Simulation summary

[DD-r2SCANH] Rb2MnCl4 in I4/mmm (remark: not the ground state): calculated band gap = 6.21 eV
[WC] tetragonal V4W in I4/m: calculated band gap = 0.00 eV
[hybrid DFT (HSE06)] monoclinic GaMnB in C2/m (remark: doubtful): calculated band gap = 0.47 eV
[DFT (LDA)] hexagonal ReTe2 in P6_3/mmc: calculated band gap = 0.00 eV
[MS-PBEl] monoclinic ordered Hf0.5Zr0.5Nb2N in P2_1/m, superlattice period 2 + 2: calculated band gap = 0.00 eV
[WC] AgCuCoSn in Pmmm: calculated band gap = 0.00 eV
[PBEsol+DMFT] monoclinic FeZnNa2F6 in C2/m, superlattice period 1 + 1: calculated band gap = 4.03 eV
[AM05] tetragonal NiCoPt6Fe4 in P4/mmm, superlattice period 1 + 1: calculated band gap = 0.00 eV
[PBEsol+DMFT] orthorhombic AlNiCuB2 in Cmmm, superlattice period 1 + 1: calculated band gap = 0.00 eV
[DFT (r2SCAN)] rhombohedral Al2GaInN3P in R3m, superlattice period 1 + 1: calculated band gap = 0.00 eV
[DFT (LDA)] tetragonal PtIrRh6 in P4/nmm, superlattice period 2 + 2: calculated band gap = 0.00 eV
[HISS] monoclinic AuAgTi2 in P2/m, superlattice period 4 + 4: calculated band gap = 0.00 eV
[hybrid DFT (HSE06)] CaMgZn2O2S2 in P3m1, 2 + 2 superlattice: calculated band gap = 2.91 eV
[PBEsol+DMFT] CoB in Pnma: calculated band gap = 0.00 eV; vs measured: band gap = 0 eV (a metal, no gap)
[HISS] cubic Zn4FeHf in F-43m (remark: doubtful: the gap is so narrow that the bands may be crossed or inverted): calculated band gap = 0.04 eV
[HSE12] orthorhombic Ga2Pt2NiTi in Amm2: calculated band gap = 0.00 eV
[hybrid DFT (HSE06)] cubic CdSe in Fm-3m (remark: doubtful): calculated band gap = 0.38 eV; vs measured: CdSe (wurtzite, P63mc): band gap = 1.73 eV
[hybrid DFT (HSE06)] monoclinic CoTi2Sb in P2_1/m: calculated band gap = 0.00 eV
[hybrid DFT (HSE06)] rhombohedral NbB2 in R-3m: calculated band gap = 0.00 eV; vs measured: NbB2 (phase not stated): band gap = 0 eV (metallic, no gap)
[DFT-PBEsol] orthorhombic PbSnSb2O4ICl in Amm2, superlattice period 1 + 1 (remark: doubtful: it relaxed to a cell whose proportions differ from the given one's by over 8%): calculated band gap = 1.25 eV
[LAK] orthorhombic VTiB2 in Pmc2_1, superlattice period 1 + 1: calculated band gap = 0.00 eV
[hybrid DFT (HSE06)] rhombohedral ordered Hg0.5Cd0.5S0.5Te0.5 in R3m: calculated band gap = 0.00 eV
[revTPSS] orthorhombic Sc3GeS2 in Immm: calculated band gap = 0.00 eV
[HSEsol] monoclinic ordered GaBiSe0.5S0.5 in Cm, superlattice period 1 + 1: calculated band gap = 0.74 eV